compound	space group	case	theory	remark	result
trigonal Ag2Mg3Rh	P-3m1, trigonal	-	HSE06	-	average DOS within approximately ±0.4 eV of the Fermi level 0.259 states/eV per atom
CNb2P MAX phase	-	neutral Nb vacancy (V_Nb), 32-atom simulation cell, with respect to the elemental phases	PBEsol	-	defect formation energy 4.01 eV
Bi3S4	R-3m	sheet, 1 layer	HSEsol	-	average DOS within approximately ±0.2 eV of the Fermi level 0.275 states/eV per atom
orthorhombic Fe3Ga3Mn2	Pmmm, orthorhombic	neutral Fe vacancy (V_Fe) (site 1 of 3), 32-atom simulation cell, with respect to the elemental phases	PET-OMat-S (machine-learned potential)	-	defect formation energy 1.40 eV
triclinic S3Se4Te2Y6	P1, triclinic	-	r2SCAN+D3(BJ)	-	atomic volume 28.8 Å³ per atom
rhombohedral Bi3Ga4S8Sb	R-3m, rhombohedral	-	PET-OMat-S (machine-learned potential)	-	Hill-averaged shear modulus GH 21.80 GPa; Young's modulus (Voigt–Reuss–Hill average) 57.22 GPa; elastic stiffness constant C11 89.54 GPa; elastic stiffness constant C12 36.28 GPa; elastic stiffness constant C13 40.84 GPa; elastic stiffness constant C33 55.20 GPa
orthorhombic Ag5Se4Sr	Immm, orthorhombic	neutral Ag vacancy (V_Ag) (4-fold site), 30-atom simulation cell, with respect to the elemental phases	r²SCAN	doubtful: it includes the strain energy of another functional's geometry	defect formation energy 0.66 eV
tetragonal La4Ni3O8	I4/mmm, tetragonal	Si-on-Ni substitution (Si_Ni) (site 1 of 2), 1 in every 6 substituted	HSE06	-	total magnetization of the cell 5.931 Bohr magnetons; maximum site-projected spin moment 1.507 Bohr magnetons
trigonal N4Y3Zr2	P-3m1, trigonal	neutral Zr vacancy (V_Zr), 36-atom simulation cell, with respect to the elemental phases	LDA	doubtful: it includes the strain energy of another functional's geometry	defect formation energy 5.63 eV
Mg2CdZn2Se5	R3m	-	r2SCAN+D3(BJ)-ATM	-	electron effective mass m* 0.15 m_e
MgLaCu2Si2	C2/m	Au substituting for Cu, 1 in 8	SOGGA11	-	average DOS within approximately ±0.4 eV of the Fermi level 0.366 states/eV per atom
Ti2TaSi6	C222	Hf substituting for Ta, 1 in 4	rev-vdW-DF2	doubtful: it includes the strain energy of another functional's geometry	ΔE_sub 0.03 eV
Fe8Al7Pt	Fd-3m	far pair	EAM (force field)	doubtful: the cells may differ in a second way, such as a distortion that only some of them made, so their differences needn't come from the stated change	pair binding energy (negative = bound) -0.004 eV
SnPtO4	Cmmm	-	PBEsol	-	lowest ω_opt(Γ) (< 0 if imaginary) -84.12 cm⁻¹
CaTiP2O8	C2/m	neutral P interstitial, 36-atom cell	DD-r2SCANH	-	theoretical energy separation between the highest filled and lowest empty states 2.886 eV; total magnetization of the cell 1 Bohr magnetons; maximum site-projected spin moment 0.765 Bohr magnetons
gamma-CsI3Pb (001) surface	-	8.8 Å thick	SevenNet-0 (machine-learned potential)	-	E_surf 0.06 J/m^2
monoclinic Bi2CaO4	C2/m, monoclinic	Mg-on-Bi substitution (Mg_Bi), 1 in every 8 substituted	PBEsol	-	total magnetization of the cell 1 Bohr magnetons; maximum site-projected spin moment 0.139 Bohr magnetons
orthorhombic Cd3MgTe4	Pmm2, orthorhombic	Mn-on-Cd substitution (Mn_Cd) (site 1 of 2), 1 in every 12 substituted	HSE06	-	ΔE_sub -0.27 eV
tetragonal O4TaV	I-4m2, tetragonal	Ti-on-vanadium substitution (Ti_V), 1 in every 5 substituted	r²SCAN	-	ΔE_sub -1.87 eV
orthorhombic Ag2Cu2LiZn4	Immm, orthorhombic	-	PBEsol	-	atomic volume 13.7 Å³ per atom
Al7P6As	R3m	neutral As-on-Al antisite (site 4 of 7), 56-atom cell	PBEsol	-	theoretical energy separation between the highest filled and lowest empty states 0.000 eV
WMo	P4/nmm	(100) surface, 6.7 Å film	PBEsol	-	theoretical energy band gap 0.00 eV
orthorhombic CoTi3	Cmcm, orthorhombic	-	r²SCAN	-	average DOS within approximately ±0.4 eV of the Fermi level 1.202 states/eV per atom
monoclinic Al7As5InP3	Cm, monoclinic	neutral As vacancy (V_As) (site 3 of 5), cell size N_atoms = 48	r²SCAN	-	total magnetization of the cell 1 Bohr magnetons; maximum site-projected spin moment 0.090 Bohr magnetons